DFT results

formula, space group, system, theory, remark, result
Rb2PdCuF6, Fm-3m, on the lattice of Rb2PdAgF6, r2SCAN+rVV10, "doubtful: the cells may be in different spin or electronic states, so their differences needn't come from the stated change", electronic DOS in a window of about ±0.2 eV centered on the Fermi energy 0.287 states/eV per atom
Ca₂Pt₂CoNiP₄, #21, -, r2SCAN+rVV10, -, calculated energy band gap 0.00 eV
ordered PbSnSe₀.₅S₀.₅Te, #10, -, SCAN, -, formation enthalpy -0.38 eV per atom
RuZn₂, #123, -, r2SCAN, -, "lowest ω_opt(Γ) (< 0 if imaginary) 76.38 cm⁻¹; 300 K lattice-scattering resistivity in the basal plane 16.47 μΩ-cm; ρ_c (phonon-limited, 300 K) 17.58 μΩ-cm; total EPC strength λ 0.442; mean free path of electrons at 300 K 8.175 nm"
Sn₂TiS₂Se₄, #164, -, MS0, -, electron effective mass m* 0.67 mₑ
Ga2AlAsSeS2, Cm, -, PBEsol, -, "isotropic shear modulus μ (Hill approximation) 25.29 GPa; Young's modulus (Voigt–Reuss–Hill average) 63.45 GPa; highest zone-center phonon frequency of the computed cell 428.2 cm⁻¹; E_mix (ref. Ga₂AlAsSe₃ and Ga₂AlAsS₃, both Cm) 10.09 meV per atom; ν_H 0.254; longitudinal acoustic velocity (polycrystalline average) 4.361 km/s"
GaAlB₃N₅, #160, -, r2SCAN+D4, -, electron effective mass m* 0.44 mₑ
LiBaScAs2, I-4m2, on the lattice of LiBaScP2, HSE06, -, calculated energy band gap 1.11 eV
NbGe, #198, -, r2SCAN, -, total EPC strength λ 0.395; mean free path of electrons at 300 K 6.125 nm
BP, #187, -2% [1-100] uniaxial strain, LDA, -, strain energy per atom 7.594 meV per atom; uniaxial tensile stress (negative in compression) -7.876 GPa
RhGaS, #31, -1% [010] uniaxial strain, HISS, -, calculated energy band gap 0.99 eV
CdZn₅S₃Se₃, #156, -, Stillinger-Weber (force field), without LO-TO splitting, top zone-centre optical mode 439 cm⁻¹
Rb₂NaScCl₆, #225, -, evGW0@r2SCAN, -, calculated minimum vertical band gap 8.136 eV; 50th-percentile optical transition energy 14.60 eV
LaPtZn, P63/mmc, -, r2SCAN, -, lowest ω_opt(Γ) (< 0 if imaginary) 58.81 cm⁻¹
TiIrPtAu, #47, -, r2SCAN, -, calculated energy band gap 0.00 eV
WTiAl₁₀, #149, -, r2SCAN+rVV10, -, atomic volume 15.4 A^3/atom